Simulation summary

Q: What does r2SCAN + transition-state theory with a kT/h prefactor give for a silicon dangling bond with three carbon back bonds near the interface between SiO2 and the polar surfaces of 4H-SiC (0.8 Å into the 4H-SiC from interface 1, the Si face, (0001), of 4H-SiC against SiO2, total charge 0, reaction: Si-H + H2O → Si-OH + H2) (remark: one path at one site in one model; not checked against measurements)?
A: The log10 of the forward rate constant (s⁻¹) from the ZPE-corrected barrier at 125 °C is -9.2, the log10 of the forward rate constant (s⁻¹) from the ZPE-corrected barrier at 400 °C is 0.1, the log10 of the ZPE-corrected reverse rate constant in s⁻¹ at 125 °C is -13.0 and the log10 of the ZPE-corrected reverse rate constant in s⁻¹ at 400 °C is -2.2.

Task: estimate the r2SCAN + transition-state theory with a kT/h prefactor result for an O vacancy near the interface of nitrided SiO2 on Si(001) (0.2 Å into the amorphous SiO2 from interface 1, total charge 0, reaction: Si-Si + H2 → Si-H + H-Si) (remark: one path at one site in one model; an end point may not be fully relaxed; not checked against measurements).
Answer: log10 of the forward rate constant (s⁻¹) from the ZPE-corrected barrier at 125 °C -4.0, log10 of the forward rate constant (s⁻¹) from the ZPE-corrected barrier at 400 °C 3.1, log10 of the ZPE-corrected reverse rate constant in s⁻¹ at 125 °C -7.5 and log10 of the ZPE-corrected reverse rate constant in s⁻¹ at 400 °C 1.1